Computed values

formula & space group & system & theory & result \\
\hline
ordered PtS0.6SeTe0.4 & P3m1 & oxygen at the sulfur position (O(S)) (site 3 of 3), substitution level 1/9 & HSE06+D3(BJ) & DOS within ~0.4 eV of EF 0.123 states/eV per atom \\
TiV3C2P2 & P3m1 & neutral V vacancy (site 2 of 3), 32-atom cell & HSEsol & DOS within ~0.4 eV of EF 0.292 states/eV per atom \\
SrMg2Au intermetallic & Cmcm & - & r2SCAN+SOC & DOS within ~0.4 eV of EF 0.504 states/eV per atom \\
ordered NbMo0.5W2.5 & Immm & - & DFT-PBEsol & DOS within ~0.4 eV of EF 0.433 states/eV per atom; G_VRH 126.9 GPa; Hill Young's modulus EH 330.9 GPa; largest normal-mode wavenumber at the simulation cell's Brillouin-zone center 265.3 cm⁻¹; NbMo3–NbW3 mixing energy (Immm endmembers as reference) 8.399 meV per atom; ν (Hill average) 0.304 \\